Computed values

We ran HSE06 hybrid DFT on scandium indium nitride (Sc5In3N8) [#42] and found that its unit cell dimension a is 6.445 Å, its b is 9.096 Å and its lattice constant c is 12.83 Å.

We ran HSE06 hybrid DFT on an ultrathin sheet of MoSSe and found that its ionization energy is 6.04 eV.

We ran r2SCAN meta-GGA on ytterbium vanadium oxide (YbVO3) [#62] (remark: 4f levels left out) and found that its calculated band gap is 0.00 eV.

When the Pt-Pd-Ni compound PtPd4Ni4 [#139] is calculated with r2SCAN meta-GGA, the unit cell dimension a is 8.073 Å and the lattice constant c is 3.655 Å.

We ran GGA-PBEsol on the Y-Co-Cu compound Y6CoCu5 [#71] and found that its bulk modulus B is 81 GPa.

We ran r2SCAN meta-GGA on a (100)-oriented surface of Mg-La-Sc compound Mg5La2Sc [#139] (10.0 Å thin film) and found that its mean nearest-neighbour (NN) spacing is 3.087 Å and its shortest interatomic distance d_min is 3.002 Å.

When the (100) surface of SrYGa4 [I-4m2] (6.3 Å film) is calculated with r2SCAN meta-GGA, the mean nearest-neighbour (NN) spacing is 2.712 Å, the geometric slab thickness excluding atomic radii is 4.755 Å and the shortest interatomic distance d_min is 2.459 Å.

We ran MS-B86bl on Ti2SnS2SeTe3 [#1] (remark: doubtful: it includes the strain energy of another functional's geometry) and found that its formation energy referenced to the R3 phases of Ti3S2SeTe3 and Sn3S2SeTe3 is 26.25 meV per atom.